| Crystal | Space group | Functional | Average interband dielectric loss factor ε″ over the 800–2500 nm band |
|---|---|---|---|
| Y6GaP2Se3 | #12 | r2SCAN | 13 |
| Ti2CuSi4 | Cmcm | r2SCAN | 35 |
| SrZrAs2 | #166 | r2SCAN+rVV10 | 12 |
| CrNiIr6 | P4/mmm | r2SCAN | 67 |
| CuAu3 | #139 | r2SCAN | 22 |
| Y6GaSe2S3 | #12 | r2SCAN | 11 |
| Sc2TaRu3 | Cmmm | r2SCAN | 15 |
| La2Zn5Ga3 | Ibam | r2SCAN | 27 |